First-principles data

compound & method & remark & result \\
\hline
Ba0.5Pb0.5TiO3/KTaO3 on LaScO3(001) & a dielectric-dependent hybrid + spin-orbit coupling & - & hole barrier from Ba0.5Pb0.5TiO3 into KTaO3 0.539 eV; theoretical bandgap of Ba0.5Pb0.5TiO3 2.81 eV; theoretical bandgap of KTaO3 3.65 eV \\
β-Al0.25Ga1.75O3/β-Ga2O3 on β-Ga2O3(010) & a dielectric-dependent hybrid + spin-orbit coupling & this method failed a lab check: barrier for holes & hole barrier from β-Al0.25Ga1.75O3 into β-Ga2O3 0.0219 eV \\
Cd0.5625Mg0.4375Se0.6875Te0.3125/In0.1875Al0.8125As0.375Sb0.625 heterojunction, (110) orientation, at the in-plane lattice constant of GaSb & HSE06 + spin-orbit coupling & - & hole barrier from Cd0.5625Mg0.4375Se0.6875Te0.3125 into In0.1875Al0.8125As0.375Sb0.625 -1.11 eV; theoretical bandgap of Cd0.5625Mg0.4375Se0.6875Te0.3125 1.86 eV; theoretical bandgap of In0.1875Al0.8125As0.375Sb0.625 1.45 eV \\
LaInO3/BiYO3 on BiYO3(001) & a dielectric-dependent hybrid + spin-orbit coupling & - & hole barrier from LaInO3 into BiYO3 -0.820 eV; theoretical bandgap of LaInO3 4.61 eV; theoretical bandgap of BiYO3 3.64 eV \\
GaAsSb (Sb fraction 0.0625)/SiGe (Ge fraction 0.875) heterojunction, (110) orientation, at the in-plane lattice constant of Ge & HSE06 + spin-orbit coupling & - & hole barrier from GaAs0.9375Sb0.0625 into Si0.125Ge0.875 -0.382 eV; theoretical bandgap of GaAs0.9375Sb0.0625 1.15 eV; theoretical bandgap of Si0.125Ge0.875 0.767 eV \\
In0.0625Al0.5Ga0.4375N/GaN on GaN(0001) & HSE06 + spin-orbit coupling & this method failed a lab check: barrier for holes & hole barrier from In0.0625Al0.5Ga0.4375N into GaN -0.217 eV \\
β-(Al0.25Ga0.75)2O3/β-AlGaO3 heterojunction, (010) orientation, at the in-plane lattice constant of β-(Al0.25Ga0.75)2O3 & a dielectric-dependent hybrid + spin-orbit coupling & this method failed a lab check: barrier for holes & hole barrier from β-(Al0.25Ga0.75)2O3 into β-AlGaO3 0.0611 eV \\
β-Al0.25Ga1.75O3/β-Al0.75In0.25GaO3 on β-Ga2O3(001) & a dielectric-dependent hybrid + spin-orbit coupling & this method failed a lab check: barrier for holes & hole barrier from β-Al0.25Ga1.75O3 into β-Al0.75In0.25GaO3 0.00995 eV \\
PbZr0.25Ti0.75O3/KNbO3 heterojunction, (001) orientation, at the in-plane lattice constant of KNbO3 & a dielectric-dependent hybrid + spin-orbit coupling & - & hole barrier from PbZr0.25Ti0.75O3 into KNbO3 0.803 eV; theoretical bandgap of PbZr0.25Ti0.75O3 2.48 eV; theoretical bandgap of KNbO3 2.89 eV \\
AlGaN (Al fraction 0.1875)/AlGaN (Al fraction 0.25) heterojunction, (0001) orientation, at the in-plane lattice constant of Al0.1875Ga0.8125N & HSE06 + spin-orbit coupling & this method failed a lab check: barrier for holes & hole barrier from Al0.1875Ga0.8125N into Al0.25Ga0.75N 0.0547 eV \\
AlGaN (Al fraction 0.6875)/AlGaN (Al fraction 0.875) heterojunction, (0001) orientation, at the in-plane lattice constant of Al0.6875Ga0.3125N & HSE06 + spin-orbit coupling & this method failed a lab check: barrier for holes & hole barrier from Al0.6875Ga0.3125N into Al0.875Ga0.125N 0.105 eV \\
β-Ga2O3/β-AlIn0.25Ga0.75O3 heterojunction, (−201) orientation, at the in-plane lattice constant of β-Ga2O3 & a dielectric-dependent hybrid + spin-orbit coupling & this method failed a lab check: barrier for holes & hole barrier from β-Ga2O3 into β-AlIn0.25Ga0.75O3 0.0388 eV \\
SrTiO3/LaAl0.25Ga0.75O3 heterojunction, (001) orientation, at the in-plane lattice constant of SrTiO3 & a dielectric-dependent hybrid + spin-orbit coupling & - & hole barrier from SrTiO3 into LaAl0.25Ga0.75O3 0.286 eV; theoretical bandgap of SrTiO3 3.45 eV; theoretical bandgap of LaAl0.25Ga0.75O3 5.95 eV \\
PbSnO3/CaSnO3 heterojunction, (001) orientation, at the in-plane lattice constant of SrSnO3 & a dielectric-dependent hybrid + spin-orbit coupling & - & hole barrier from PbSnO3 into CaSnO3 1.32 eV; theoretical bandgap of PbSnO3 3.01 eV; theoretical bandgap of CaSnO3 4.56 eV \\
PbSn0.5Ti0.5O3/LaAl0.5Y0.5O3 heterojunction, (001) orientation, at the in-plane lattice constant of SrTiO3 & a dielectric-dependent hybrid + spin-orbit coupling & - & hole barrier from PbSn0.5Ti0.5O3 into LaAl0.5Y0.5O3 1.17 eV; theoretical bandgap of PbSn0.5Ti0.5O3 3.08 eV; theoretical bandgap of LaAl0.5Y0.5O3 6.82 eV \\
In0.375Al0.375Ga0.25As0.0625P0.6875Sb0.25/InP on InP(110) & HSE06 + spin-orbit coupling & - & hole barrier from In0.375Al0.375Ga0.25As0.0625P0.6875Sb0.25 into InP 0.507 eV; theoretical bandgap of InP 1.38 eV \\